Simulation summary

compound, system, theory, remark, initial-state oxygen 1s core-electron binding energy minus its mean value in the film without defects [eV], "O 1s binding energy shift without final-state effects, relative to the same atom in the absence of the defect [eV]"
amorphous-phase InGaZnO₄, "O atom (bonded to 2 In, 1 Ga and 1 Zn; 3.68 Å from the defect) at an O vacancy (charge +2; the missing O was bonded to 1 Ga and 3 Zn; nearest metals Zn at 2.1 Å, Zn at 2.1 Å, Ga at 2.1 Å, Zn at 2.3 Å and Ga at 3.1 Å)", DFT-r2SCAN, "not checked against measurements; a learned potential made the glass; without the cell's charged background, about 0.2 eV higher per unit of positive charge; with the core hole its sign may differ", 0.97, 0.29
a-In–Ga–Zn–O with cation ratio In:Ga:Zn = 3:1:2, "O atom (bonded to 2 In and 1 Zn; 2.56 Å from the defect) at an O vacancy (charge +2; the missing O was bonded to 3 In; nearest metals In at 2.1 Å, In at 2.2 Å, In at 2.6 Å, In at 2.7 Å and Zn at 3.6 Å)", DFT-r2SCAN, "not checked against measurements; a learned potential made the glass; without the cell's charged background, about 0.2 eV higher per unit of positive charge; with the core hole its sign may differ", -0.20, 0.07
amorphous In2O3, "O atom (bonded to 4 In; 3.98 Å from the defect) (the lower in shift of 2 such) at an O vacancy holding one H (charge +1; as H on metal; the missing O was bonded to 3 In; nearest metals In at 2.3 Å, In at 2.7 Å, In at 2.8 Å, In at 2.8 Å and In at 3.6 Å)", DFT-r2SCAN, "not checked against measurements; a learned potential made the glass; without the cell's charged background, about 0.2 eV higher per unit of positive charge; with the core hole its sign may differ", 0.45, 0.10
a-In–Ga–Zn–O with cation ratio In:Ga:Zn = 1:2:1, "O atom (bonded to 1 In and 2 Ga; to 1 In and 3 Ga without the defect; 3.90 Å from the defect) at an O vacancy (charge +2; the missing O was bonded to 1 In and 2 Ga; nearest metals In at 1.8 Å, Ga at 1.9 Å, Ga at 2.2 Å, Ga at 3.5 Å and Zn at 3.7 Å)", DFT-r2SCAN, "not checked against measurements; a learned potential made the glass; includes a lasting rearrangement of the glass; without the cell's charged background, about 0.2 eV higher per unit of positive charge; with the core hole its sign may differ", 0.28, 0.35
a-In–Ga–Zn–O with cation ratio In:Ga:Zn = 2:2:1, "O atom (bonded to 2 In, 1 Ga and 1 Zn; to 1 In, 1 Ga and 1 Zn without the defect; 2.41 Å from the defect) at interstitial H (charge -1; as a hydroxyl; nearest metals Zn at 2.2 Å, In at 2.5 Å, In at 2.6 Å, Ga at 2.7 Å and Zn at 2.7 Å)", DFT-r2SCAN, "not checked against measurements; a learned potential made the glass; metals trap two of the electrons, and in HSE06 such forms are almost never as stable as charge +1; includes a lasting rearrangement of the glass; without the cell's charged background, about 0.2 eV higher per unit of positive charge; with the core hole its sign may differ", 0.55, 0.16
amorphous In-Zn oxide (In:Zn = 1:1), "O atom (bonded to 1 In and 2 Zn; 3.21 Å from the defect) at an O vacancy (charge 0; the missing O was bonded to 2 In and 1 Zn; nearest metals In at 1.7 Å, Zn at 2.0 Å, In at 2.2 Å, In at 3.1 Å and Zn at 3.8 Å)", DFT-r2SCAN, not checked against measurements; a learned potential made the glass; with the core hole its sign may differ, -0.19, 0.17
amorphous In-Ga-Zn oxide (In:Ga:Zn = 1:1:4), "O atom (bonded to 2 Ga and 2 Zn; to 2 Ga and 1 Zn without the defect; 3.07 Å from the defect) at an O vacancy holding one H (charge -1; as H on metal; the missing O was bonded to 1 In and 3 Zn; nearest metals Ga at 1.5 Å, In at 1.8 Å, Zn at 2.5 Å, Zn at 2.6 Å and Zn at 3.3 Å)", DFT-r2SCAN, "not checked against measurements; a learned potential made the glass; metals trap two of the electrons, and in HSE06 such forms are almost never as stable as charge +1; without the cell's charged background, about 0.2 eV higher per unit of positive charge; with the core hole its sign may differ", 0.14, -0.05
amorphous In-Ga-Zn oxide (In:Ga:Zn = 2:1:1), "O atom (bonded to 2 In and 2 Ga; 3.49 Å from the defect) at interstitial H (charge +1; as a hydroxyl; nearest metals In at 2.7 Å, In at 2.7 Å, In at 2.8 Å, In at 3.2 Å and Ga at 3.4 Å)", DFT-r2SCAN, "not checked against measurements; a learned potential made the glass; without the cell's charged background, about 0.2 eV higher per unit of positive charge; with the core hole its sign may differ", 0.29, 0.01